Simulation summary

compound  space group  method  heat of formation [eV per atom]
hexagonal Mg2SnN  P6_3/mmc  r2SCAN meta-GGA  -0.6
Ti3Zn3N  Fd-3m  r2SCAN meta-GGA  -0.8
hexagonal HfTi3In3  P6_3/m  r2SCAN meta-GGA  -0.2
orthorhombic RaYAgTe3  Cmcm  r2SCAN+rVV10  -1.5
monoclinic Na3LiTh2Te6  C2/m  r2SCAN+rVV10  -1.3
tetragonal LiLaF4  I4_1/a  r2SCAN meta-GGA  -4.0
monoclinic Ba2LaMoO6  C2/m  r2SCAN+U  -3.0
hexagonal Cu2TiSn  P6_3/mmc  r2SCAN meta-GGA  -0.1